DFT results

| formula | case | theory | remark | r(Si_attacked–O_leaving) [Å] | interatomic distance from the attacked Si center to the O of the reacting molecule [Å] | distance between the O of the molecule and the transferred H [Å] | distance between the leaving-group oxygen and the transferring hydrogen [Å] |
|---|---|---|---|---|---|---|---|
| normal-density amorphous SiO2 generated by bond switching | reaction Si-O + H2O → Si-OH + H-O of one molecule with one Si-O bond, reactant geometry with the molecule by one typical bond, r(Si–O) = 1.61 Å, θ(Si–O–Si) = 166°, CN(attacked Si) = 4 O, CN(leaving O) = 2 Si | r²SCAN+rVV10 | the glass is a bond-switching model | 1.60 | 5.00 | 0.97 | 4.05 |